Simulation summary

With PBEsol on HSE06 geometries, we obtain for Mg on Hf's site next to W on Hf's site in HfZrO4 (Pc) (polar orthorhombic phase, Hf and Zr in alternate (001) planes, charge +1, spin 1/2, about C1 symmetry, nucleus: W with 7 O at 1.77 to 2.27 Å, part of the defect, 3.77 Å from the atom with the most spin) a Voronoi spin population of the atom of -0.001 electrons.
With hybrid DFT (HSE06), we obtain for Al on Hf's site next to a vacancy of O in HfO2 (Pca21) (charge 0, spin 1/2, on the O site with 4 Hf at a mean 2.18 Å, about C1 symmetry, nucleus: Hf with 7 O at 2.06 to 2.25 Å, 3.75 Å from the atom with the most spin) (remark: the electron may be partly the host's own) a Voronoi spin population of the atom of 0.005 electrons and a Nd↑ − Nd↓ in the atom's PAW sphere of 0.005 electrons.
With r²SCAN on HSE06 geometries, we obtain for Al on C's site next to a vacancy of C in C (Fd-3m) (charge -2, spin 1/2, about C2h symmetry, nucleus: C with 4 C at 1.54 to 1.55 Å, 2.47 Å from the atom with the most spin, mean of 4 alike) a Voronoi spin population of the atom of 0.011 electrons.
With DD-PBE0 on HSE06 geometries, we obtain for a pair made of a Cl-for-O substitution and an O monovacancy in m-zirconia (charge +2, spin 1/2, on the O site with 3 Zr at a mean 2.09 Å and the O site with 3 Zr at a mean 2.09 Å, about C1 symmetry, nucleus: Zr with 5 O at 2.02 to 2.14 Å and 1 Cl at 2.43 Å, 3.61 Å from the atom with the most spin) a Voronoi spin population of the atom of 0.143 electrons.
With hybrid DFT (HSE06), we obtain for a pair made of a P-for-C substitution and a P-for-Si substitution in 4H-silicon carbide (4H polytype, charge +1, spin 1/2, on the hexagonal site of C and the quasi-cubic site of Si, about Cs symmetry, nucleus: Si with 4 C at 1.88 to 1.90 Å, 2.78 Å from the atom with the most spin) (remark: this charge is never the stable one) a Voronoi spin population of the atom of 0.045 electrons, an integrated p spin density inside the atomic PAW sphere of 0.002 electrons and a Nd↑ − Nd↓ in the atom's PAW sphere of 0.010 electrons.
With PBEsol on HSE06 geometries, we obtain for a N-for-O substitution in zircon (ZrSiO4) (charge +2, spin 1/2, about C1 symmetry, nucleus: Si with 3 O at 1.59 to 1.60 Å and 1 N at 1.83 Å, 1.83 Å from the atom with the most spin) (remark: a lower, rearranged state exists) a Voronoi spin population of the atom of 0.001 electrons.
With r²SCAN on HSE06 geometries, we obtain for a pair made of Pt on a lattice site and S on a lattice site in diamond cubic silicon (Fd-3m) (charge +1, spin 1/2, about C1 symmetry, nucleus: Si with 4 Si at 2.35 to 2.37 Å, 5.92 Å from the atom with the most spin) a Voronoi spin population of the atom of 0.029 electrons.
Calculations on a pair made of a Zr-for-Y substitution and an Y monovacancy in bixbyite yttrium oxide (charge -1, spin 1/2, on the Y site with 6 O at a mean 2.28 Å and the Y site with 6 O at a mean 2.28 Å, about C1 symmetry, nucleus: Y with 6 O at 2.11 to 2.40 Å, 2.4 Å from the atom with the most spin) with PBEsol on HSE06 geometries (remark: this charge is never the stable one) yield a Voronoi spin population of the atom of -0.006 electrons.
Calculations on a pair made of a B-for-Si substitution and an Y-for-Hf substitution in hafnium silicate (I41/amd) (charge -1, spin 1/2, about Cs symmetry, nucleus: Y with 8 O at 2.22 to 2.44 Å, part of the defect, 2.44 Å from the atom with the most spin) with r²SCAN on HSE06 geometries yield a Voronoi spin population of the atom of 0.010 electrons.
Calculations on an In-on-P antisite defect in zinc blende indium phosphide (F-43m) (charge +2, spin 1, about C3v symmetry, nucleus: P with 4 In at 2.54 to 2.59 Å, 3.99 Å from the atom with the most spin, mean of 3 alike) with r²SCAN on HSE06 geometries (remark: the ground state is unsure) yield a Voronoi spin population of the atom of 0.047 electrons.
Calculations on a pair made of a Fe-for-Ga substitution and a Mg-for-Ga substitution in beta-gallium oxide (charge -1, spin 5/2, on the Ga site with 6 O at a mean 2.00 Å and the Ga site with 6 O at a mean 2.00 Å, about C1 symmetry, nucleus: Fe with 6 O at 1.89 to 2.17 Å, part of the defect and with the most spin) with PBEsol on HSE06 geometries yield a Voronoi spin population of the atom of 4.040 electrons.
With DD-PBE0 on HSE06 geometries, we obtain for the S–vacancy pair in diamond-cubic germanium (at the measured lattice, charge +1, spin 1/2, about Cs symmetry, nucleus: Ge with 4 Ge at 2.45 to 2.46 Å, 4.16 Å from the atom with the most spin) (remark: probably depends on the cell's size; sensitive to the k-mesh) a Voronoi spin population of the atom of 0.032 electrons.
Calculations on F on O's site next to Zr on Al's site in α-Al2O3 (R-3c) (charge -1, spin 1/2, about C1 symmetry, nucleus: F with 1 Al at 1.73 Å and 1 Zr at 2.11 Å, part of the defect, 2.11 Å from the atom with the most spin) with PBEsol on HSE06 geometries yield a Voronoi spin population of the atom of 0.066 electrons.
With r²SCAN on HSE06 geometries, we obtain for a pair made of a Si-for-Ga substitution and a P monovacancy in 3C-gallium phosphide (charge +1, spin 1/2, about Cs symmetry, nucleus: Ga with 3 P at 2.38 to 2.44 Å, 3.65 Å from the atom with the most spin, mean of 2 alike) (remark: this charge is never the stable one) a Voronoi spin population of the atom of 0.086 electrons.
With DD-PBE0 on HSE06 geometries, we obtain for a pair made of a Hf-for-Si substitution and a Mg-for-Si substitution in quartz (silica) (P3221) (charge -1, spin 1/2, about C1 symmetry, nucleus: Si with 4 O at 1.58 to 1.62 Å, 4.99 Å from the atom with the most spin) (remark: HSE06, which gave the structure, may spread the hole too far) a Voronoi spin population of the atom of 0.000 electrons.
Calculations on a Zr-for-Ga substitution in cubic gallium arsenide (charge 0, spin 1/2, about D2 symmetry, nucleus: Ga with 4 As at 2.44 to 2.46 Å, 4.06 Å from the atom with the most spin, mean of 4 alike) with r²SCAN on HSE06 geometries (remark: another electronic state than HSE06's) yield a Voronoi spin population of the atom of 0.018 electrons.
Calculations on a pair made of a P-for-Si substitution and a P-for-Si substitution in sinoite (disilicon dinitride oxide) (charge -1, spin 1/2, about C1 symmetry, nucleus: Si with 1 O at 1.63 Å and 3 N at 1.71 to 1.74 Å, 2.98 Å from the atom with the most spin) with hybrid DFT (HSE06) (remark: this charge is never the stable one) yield a Voronoi spin population of the atom of 0.013 electrons, an atomic s spin population ρs (PAW sphere) of 0.006 electrons, an integrated p spin density inside the atomic PAW sphere of 0.006 electrons and a Nd↑ − Nd↓ in the atom's PAW sphere of 0.001 electrons.
Calculations on Hf on La's site next to a vacancy of O in hexagonal La2O3 (P-3m1) (charge 0, spin 1/2, on the O site with 4 La at a mean 2.39 Å, about Cs symmetry, nucleus: La with 6 O at 2.37 to 2.79 Å, with the most spin, mean of 2 alike) with hybrid DFT (HSE06) (remark: this charge is never the stable one) yield a Voronoi spin population of the atom of 0.133 electrons, an atomic s spin population ρs (PAW sphere) of 0.001 electrons, an integrated p spin density inside the atomic PAW sphere of 0.005 electrons, a Nd↑ − Nd↓ in the atom's PAW sphere of 0.048 electrons and a f-electron spin density integrated over the atomic PAW sphere of 0.008 electrons.
With r²SCAN on HSE06 geometries, we obtain for Hf on Si's site next to Hf on Si's site in beta-Si3N4 (P63/m) (charge -1, spin 1/2, about C1 symmetry, nucleus: Si with 4 N at 1.64 to 1.74 Å, 3.1 Å from the atom with the most spin) a Voronoi spin population of the atom of 0.015 electrons.
Calculations on Cd on Si's site in zinc-blende SiGe (F-43m) (an ordered alloy, charge -1, spin 1/2, about Cs symmetry, nucleus: Si with 4 Ge at 2.39 to 2.41 Å, 6.2 Å from the atom with the most spin, mean of 2 alike) with PBEsol on HSE06 geometries (remark: sensitive to the k-mesh) yield a Voronoi spin population of the atom of 0.025 electrons.